Computed values

| Formula | Symmetry | Functional | Frequency of the lowest Γ-point optical mode (negative values denote imaginary frequencies) [cm^-1] |
|---|---|---|---|
| CoPTe | Pmn2₁ | DFT (PBEsol) | 122.8 |
| Rh₄MnTi₅ | P4/mmm | PET-OMat-S (machine-learned potential) | 45.19 |